Simulation summary

Crystal & Symmetry & Case & Method & Result \\
\hline
In2GaAlSb4 & Cm & +1.5% biaxial strain in the (001) plane & MACE-MPA-0 (machine-learned potential) & energy relative to the unstrained cell 3.126 meV/atom; mean in-plane stress, positive in tension 1.008 GPa \\
ZrW2N3 & Immm, no. 71 & same cell size and shape as ZrTi2N3 & WC & density of states within about 0.2 eV of the Fermi level 0.525 states/eV per atom \\